Relaxed structures from a DFT study of these cases:
- solid Rh(C9H15O2)3 (C9H15O2 has SMILES CCCCC(C(C)=O)=C(C)[O-]); molecular crystal, hypothetical packing copied from the Co analogue
- gaseous Rh(C9H15O2)3 (C9H15O2 has SMILES CCCCC(C(C)=O)=C(C)[O-]); hypothetical packing copied from the Co analogue

They can include metastable forms, forms that only their symmetry keeps from distorting, and reference structures, such as a clean host or a free molecule. Many lattices were held, and may come from another functional.

The crystal (Rh(C9H15O2)3), relaxed in rev-vdW-DF2 with the lattice free:
{"group": "P-1", "cell": {"a": 7.801, "b": 11.864, "c": 15.322, "alpha": 82.03, "beta": 77.05, "gamma": 78.35}, "sites": [["C", "2i", 0.0168, 0.8549, 0.7788], ["C", "2i", 0.0178, 0.2914, 0.5279], ["C", "2i", 0.028, 0.4989, 0.7951], ["C", "2i", 0.0487, 0.1589, 0.1272], ["C", "2i", 0.0756, 0.6412, 0.5462], ["C", "2i", 0.077, 0.7723, 0.9317], ["C", "2i", 0.1022, 0.4583, 0.1209], ["C", "2i", 0.1234, 0.135, 0.7667], ["C", "2i", 0.1724, 0.3969, 0.8157], ["C", "2i", 0.1883, 0.8437, 0.9655], ["C", "2i", 0.2058, 0.8014, 0.7392], ["C", "2i", 0.2232, 0.261, 0.4984], ["C", "2i", 0.2235, 0.1112, 0.0837], ["C", "2i", 0.2577, 0.0107, 0.539], ["C", "2i", 0.2761, 0.1245, 0.9824], ["C", "2i", 0.2793, 0.6184, 0.5181], ["C", "2i", 0.2809, 0.3423, 0.7304], ["C", "2i", 0.2827, 0.1845, 0.4213], ["C", "2i", 0.2848, 0.064, 0.4427], ["C", "2i", 0.304, 0.7712, 0.0288], ["C", "2i", 0.3223, 0.1259, 0.7579], ["C", "2i", 0.3311, 0.2366, 0.3325], ["C", "2i", 0.3521, 0.6644, 0.2553], ["C", "2i", 0.3592, 0.3608, 0.3157], ["C", "2i", 0.4011, 0.2261, 0.7447], ["C", "2i", 0.4176, 0.7764, 0.2531], ["C", "2i", 0.4518, 0.6807, 0.982], ["H", "2i", 0.0001, 0.2733, 0.0096], ["H", "2i", 0.0146, 0.6578, 0.4132], ["H", "2i", 0.0287, 0.5575, 0.5668], ["H", "2i", 0.0303, 0.4395, 0.0718], ["H", "2i", 0.0355, 0.6899, 0.6062], ["H", "2i", 0.0382, 0.7887, 0.4484], ["H", "2i", 0.0449, 0.2093, 0.8015], ["H", "2i", 0.0471, 0.5279, 0.2494], ["H", "2i", 0.0816, 0.0556, 0.8036], ["H", "2i", 0.0881, 0.1432, 0.7], ["H", "2i", 0.0912, 0.5704, 0.7556], ["H", "2i", 0.0975, 0.9147, 0.0011], ["H", "2i", 0.1085, 0.3311, 0.8629], ["H", "2i", 0.116, 0.0285, 0.5732], ["H", "2i", 0.168, 0.703, 0.8948], ["H", "2i", 0.17, 0.1113, 0.9504], ["H", "2i", 0.1829, 0.5244, 0.0872], ["H", "2i", 0.1857, 0.3321, 0.6897], ["H", "2i", 0.1938, 0.3787, 0.1374], ["H", "2i", 0.2152, 0.6839, 0.2434], ["H", "2i", 0.2172, 0.7283, 0.0856], ["H", "2i", 0.2275, 0.816, 0.6656], ["H", "2i", 0.2317, 0.7076, 0.7591], ["H", "2i", 0.234, 0.4209, 0.3372], ["H", "2i", 0.2619, 0.425, 0.8521], ["H", "2i", 0.2743, 0.8854, 0.9078], ["H", "2i", 0.2767, 0.3421, 0.4797], ["H", "2i", 0.2802, 0.2188, 0.557], ["H", "2i", 0.298, 0.9165, 0.5382], ["H", "2i", 0.3028, 0.2128, 0.9591], ["H", "2i", 0.3031, 0.8399, 0.7623], ["H", "2i", 0.3253, 0.5611, 0.4634], ["H", "2i", 0.3313, 0.6996, 0.494], ["H", "2i", 0.3369, 0.0416, 0.5788], ["H", "2i", 0.3418, 0.5754, 0.5747], ["H", "2i", 0.3511, 0.6146, 0.3216], ["H", "2i", 0.3601, 0.4047, 0.6884], ["H", "2i", 0.3634, 0.8294, 0.059], ["H", "2i", 0.3977, 0.6138, 0.9586], ["H", "2i", 0.3982, 0.0628, 0.9596], ["H", "2i", 0.4082, 0.3811, 0.2433], ["H", "2i", 0.4377, 0.6094, 0.2044], ["H", "2i", 0.4571, 0.3751, 0.3531], ["H", "2i", 0.4589, 0.3649, 0.9727], ["H", "2i", 0.4662, 0.2779, 0.0772], ["O", "2i", 0.0679, 0.0867, 0.2813], ["O", "2i", 0.2935, 0.8661, 0.249], ["O", "2i", 0.3131, 0.9872, 0.3866], ["O", "2i", 0.3533, 0.057, 0.1215], ["O", "2i", 0.3612, 0.1889, 0.2582], ["O", "2i", 0.4042, 0.02, 0.7645], ["Rh", "2i", 0.3303, 0.0269, 0.2548]]}

A free molecule (27 C, 45 H, 6 O and 1 Rh atoms), relaxed in rev-vdW-DF2:
79
pbc="F F F"
H 3.441 -1.007 -2.518
H 2.304 -0.279 -3.67
H 1.941 -1.876 -2.943
H 0.905 3.572 0.923
H 1.542 3.858 -0.727
H 2.627 3.278 0.553
H 3.32 -1.665 2.828
H 2.659 -1.652 4.493
H 3.345 -0.168 3.802
H -1.826 1.48 4.695
H -2.039 -0.213 5.178
H -2.974 0.446 3.799
H -4.626 -0.117 -1.425
H -3.799 -0.708 -2.881
H -3.296 0.842 -2.134
H -1.231 -4.822 0.919
H -2.225 -5.018 -0.558
H -3 -4.577 0.976
H 3.047 5.281 -3.109
H 4.435 4.283 -2.619
H 4.468 5.145 -4.168
H 1.375 4.393 3.681
H 3.141 4.272 3.502
H 2.418 4.421 5.12
H -4.066 -4.208 -5.47
H -5.206 -5.544 -5.191
H -3.512 -5.695 -4.671
H 3.386 2.632 -1.471
H 3.656 1.233 -2.481
H -0.001 0.235 5.86
H 1.694 -0.015 5.503
H -4.248 -3.821 -0.729
H -4.782 -2.358 -1.519
H 3.966 2.694 -4.528
H 2.644 3.728 -5.075
H 2.064 2.016 3.212
H 3.121 2.032 4.636
H -5.581 -3.718 -3.501
H -5.033 -5.196 -2.706
H 1.417 3.294 -2.91
H 1.662 1.857 -3.895
H 1.156 2.355 6.128
H 0.091 2.49 4.722
H -2.681 -4.295 -2.653
H -3.223 -2.823 -3.449
O 0.843 -1.079 -1.01
O 0.374 1.287 0.644
O 1.324 -1.074 1.736
O -1.406 -0.187 2.155
O -1.726 -0.062 -0.618
O -0.828 -2.507 0.688
C 1.64 -0.251 -1.592
C 1.254 1.769 -0.166
C 1.417 -0.717 2.972
C -0.932 0.043 3.331
C -2.635 -0.87 -1.044
C -1.869 -2.965 0.083
C 1.887 1.099 -1.24
C 0.414 -0.097 3.756
C -2.762 -2.249 -0.75
C 2.371 -0.886 -2.756
C 1.6 3.207 0.157
C 2.764 -1.072 3.564
C -2.005 0.465 4.311
C -3.647 -0.176 -1.93
C -2.094 -4.435 0.365
C 3.818 4.585 -3.479
C 2.288 3.964 4.126
C -4.359 -4.994 -4.756
C 2.862 1.893 -2.095
C 0.782 0.466 5.119
C -3.905 -3.015 -1.397
C 3.177 3.382 -4.173
C 2.181 2.443 4.224
C -4.712 -4.394 -3.396
C 2.197 2.606 -3.285
C 1.006 1.993 5.094
C -3.553 -3.625 -2.763
Rh -0.241 -0.607 0.592

A free molecule (27 C, 45 H, 6 O and 1 Rh atoms), relaxed in rev-vdW-DF2:
79
pbc="F F F"
H -1.322 0.861 -5.348
H -0.449 -0.623 -4.854
H 0.452 0.817 -5.407
H -0.459 4.492 -0.437
H -1.323 4.764 -1.983
H 0.45 4.83 -1.937
H 4.714 1.269 0.031
H 4.247 0.305 -1.402
H 4.807 -0.502 0.095
H 1.315 1.178 4.002
H 1.398 -0.594 4.042
H -0.166 0.217 3.727
H -4.401 -0.845 1.239
H -4.647 -1.524 -0.381
H -4.337 0.23 -0.187
H 0.82 -4.061 -0.243
H -0.847 -4.717 -0.257
H -0.089 -4.259 1.282
H -4.431 3.802 -6.192
H -4.432 5.153 -5.038
H -4.076 5.451 -6.756
H 4.617 -3.513 4.537
H 6.305 -3.05 4.849
H 5.793 -3.496 3.206
H -1.947 -1.48 4.933
H -0.651 -2.622 5.362
H -2.352 -3.138 5.429
H -0.226 4.259 -4.001
H -0.22 2.936 -5.142
H 4.515 0.607 2.143
H 3.373 0.595 3.465
H -3.881 -3.226 0.788
H -2.47 -4.226 1.059
H -1.947 5.47 -5.416
H -1.946 4.127 -6.562
H 4.848 -1.001 4.766
H 6.016 -0.985 3.442
H -0.811 -2.365 2.864
H -1.198 -4.026 3.354
H -2.689 3.901 -3.585
H -2.686 2.564 -4.727
H 4.252 -1.887 1.88
H 3.089 -1.903 3.201
H -3.633 -3.541 3.18
H -3.285 -1.843 2.823
O -0.172 -0.044 -2.582
O -0.177 2.16 -0.678
O 1.957 0.334 -0.837
O 0.053 0.281 1.379
O -2.001 0.058 -0.451
O 0.231 -1.795 -0.442
C -0.348 0.935 -3.4
C -0.349 2.827 -1.767
C 2.783 0.293 0.15
C 1.154 0.25 2.05
C -2.592 -0.976 0.04
C -0.673 -2.57 0.052
C -0.445 2.312 -3.082
C 2.471 0.228 1.532
C -2.002 -2.218 0.391
C -0.428 0.472 -4.839
C -0.431 4.318 -1.519
C 4.225 0.341 -0.307
C 0.914 0.26 3.544
C -4.083 -0.768 0.188
C -0.172 -3.989 0.218
C -3.924 4.743 -5.927
C 5.482 -2.971 4.123
C -1.627 -2.533 4.861
C -0.704 3.29 -4.217
C 3.618 0.088 2.518
C -2.851 -3.201 1.18
C -2.44 4.508 -5.649
C 5.126 -1.515 3.827
C -1.555 -2.98 3.402
C -2.195 3.529 -4.501
C 3.984 -1.374 2.822
C -2.903 -2.872 2.687
Rh -0.016 0.176 -0.609
